Computed values

Task: estimate the r²SCAN+U result for La4CoO8 (Cmmm).
Answer: average Bader volume of La 17.7 Å^3, average Bader volume of Co 6.5 Å^3 and average Bader volume of O 12.8 Å^3

Task: estimate the r²SCAN+U result for Ba2CuTeO6 (I4/mmm).
Answer: average Bader volume of Ba 21.4 Å^3, average Bader volume of Cu 9.3 Å^3, average Bader volume of Te 8.4 Å^3 and average Bader volume of O 12.6 Å^3

Task: estimate the r²SCAN+rVV10 result for Fr2AgPS4 (P-1).
Answer: average Bader volume of Fr 41.5 Å^3, average Bader volume of Ag 22.1 Å^3, average Bader volume of P 10.4 Å^3 and average Bader volume of S 30.8 Å^3

Q: What does r²SCAN+rVV10 give for KLiZrSe3 (P21/m)?
A: The average Bader volume of K is 21.5 Å^3, the average Bader volume of Li is 3.4 Å^3, the average Bader volume of Zr is 13.6 Å^3 and the average Bader volume of Se is 37.5 Å^3.

Q: What does r²SCAN+rVV10 give for Rb3LaBr6 (P21/c)?
A: The average Bader volume of Rb is 29.5 Å^3, the average Bader volume of La is 21.6 Å^3 and the average Bader volume of Br is 46.1 Å^3.

Q: What does r2SCAN give for ordered Mg0.75Zn0.25Pt3 (P4/mmm)?
A: The average Bader volume of Mg is 4.9 Å^3, the average Bader volume of Pt is 18.1 Å^3 and the average Bader volume of Zn is 9.8 Å^3.

Task: estimate the r2SCAN result for Zr2CuAl4 (Cmcm).
Answer: average Bader volume of Zr 16.3 Å^3, average Bader volume of Cu 23.3 Å^3 and average Bader volume of Al 15.9 Å^3

Q: What does r²SCAN+U+rVV10 give for RbCuAsCl6 (C2)?
A: The average Bader volume of Rb is 28.9 Å^3, the average Bader volume of Cu is 10.9 Å^3, the average Bader volume of As is 14.4 Å^3 and the average Bader volume of Cl is 31.4 Å^3.